First-principles data

the reaction Al(N(CH3)2)2* → Al(N(CH3)2)* + N(CH3)2* on Al/Ni-terminated NiAl(110) by r²SCAN+rVV10//rev-vdW-DF2 (remark: the same calculation in rev-vdW-DF2 missed its lab check) => activation barrier from the adsorbed reactant 1.10 eV